Simulation summary

With LAK on r²SCAN geometries, we obtain for a Ga atom (bonded to 4 O at 1.82 to 1.87 Å) (the highest in coupling of 3 such) in amorphous form of Ga2O3 (pristine structure from quench run 2) (remark: such values missed their lab check; a learned potential made the glass) a ⁷¹Ga quadrupolar coupling constant C_Q of 18.4 MHz.